DFT results

crystal & case & functional & remark & intensity-weighted centroid of the harmonic frequencies [cm⁻¹] \\
\hline
a-SiO₂ terminated by OH at an areal density of 4.1 nm⁻² & band of the antisymmetric C-H stretch of CH2 bonded to C and N (2 modes per cell) at the reacting site after the step O-H* + SiMe3(NEt2) → O-SiMe2(NEt2)* + CH4, 1.5 nm² cell & rev-vdW-DF2 & such values missed their lab check in r2SCAN+rVV10; one small patch, and a learned potential made the glass; the product may have lower forms & 2964 \\